Calculated properties

HSE predicts that the RhLiRb2Br6(11-20) surface (P-3m1, No. 164) (10.9-Å-thick slab) has a calculated smallest direct gap of 2.781 eV.

GGA-PBEsol gives As substituting for Ti in TiAu2 (I4/mmm) (1 in 9) a substitution energy of 2.19 eV.